monoclinic HfO2 (space group P2_1/c), +1% biaxial strain parallel to (001) / HSE06@PBE / calculated energy band gap 5.78 eV [expt.: unstrained HfO2 (monoclinic, P21/c): band gap 5.8 eV]
MgZnSn2O6 (space group R3), cell parameters taken from MgZnGe2O6 / HSE06@PBE / calculated energy band gap 4.72 eV
In3AlGa2P6 (space group P31m), -1% biaxial strain parallel to (0001) / HSE06@PBE / calculated energy band gap 1.84 eV
ZrTaTi2Si4 (space group Pmmm), -3.6% biaxial strain parallel to (100) / r²SCAN / calculated energy band gap 0.00 eV
SrMg2P2 (space group P-3m1) / GW (G0W0 from PBE) / calculated energy band gap 2.32 eV
Ge2Sb2S5 (space group P-3m1), cell parameters taken from Ge2Ga2S5 / rev-vdW-DF2 / calculated energy band gap 0.00 eV
BN (space group Fmm2), under 1 GPa / HSE / calculated energy band gap 4.45 eV [expt.: BN (phase not stated) at ambient pressure: band gap 6.4 eV (300 K, indirect)]
Ga6Al2NP7 (space group Pm), -0.8% biaxial strain parallel to (100) / GGA-PBE / calculated energy band gap 0.74 eV